Q: What does rev-vdW-DF2 give for the reaction Rh(Me-amd)(CO)2* + H* → Rh(CO)2* + HMe-amd* on Al/Rh-terminated RhAl(110) (HMe-amd: N,N'-dimethylacetamidine, Me-amd: N,N'-dimethylacetamidinate) (remark: the saddle is only one stage's, and another may be higher; DFT didn't follow the whole path)?
A: The stretched Rh-N bond length in the TS geometry (bond breaking) is 2.12 angstrom, the d_TS(N-H), forming bond is 1.51 angstrom, the imaginary frequency of the transition state (magnitude, rigid slab) is 702 cm^-1, the net atomic Bader charges summed over the adsorbate in the transition state is -0.79 e and the ZPVE correction to the forward barrier height is -0.05 eV.